First-principles data

- AgIO4 [I-42m, tetragonal], (110) face, 7.4 Å slab: DFT-PBEsol calculated bandgap energy 0.60 eV; vs experiment: bulk AgIO4 (I41/a): optical gap 1.69 eV (powder, direct, UV-vis diffuse reflectance)
- LiNbO3 [C2/c, monoclinic], (001) face, 19.6 Å slab: HSEsol calculated bandgap energy 4.11 eV; vs experiment: bulk LiNbO3 (R3c): band gap 4.0 eV (approximate)
- S2Si [P42/nmc, tetragonal], freestanding sheet, 2L: HSE06@PBE calculated bandgap energy 2.70 eV
- CaP2Zn2 [P-3m1, trigonal], (11-20) face, 6.0 Å slab: DFT-PBEsol calculated bandgap energy 0.73 eV
- Si3Sn [P-3m1, trigonal], (10-10) face, film thickness: 14.0 Å, termination: H: HSE03 (remark: doubtful: the step to a band edge, which was taken from another method's bands, may not hold here) calculated bandgap energy 0.60 eV
- BiSbSn2O7 [Imma]: PBE0@PBE calculated bandgap energy 3.72 eV
- 4H-Ge [P63/mmc], (0001) surface, 6.7 Å film, hydrogen-capped: HSEsol calculated bandgap energy 1.22 eV
- HfO4Si [P-421m, tetragonal], (100) face, 4.5 Å slab: revTPSS calculated bandgap energy 5.19 eV; vs experiment: bulk HfO4Si (amorphous): band gap 6.0 eV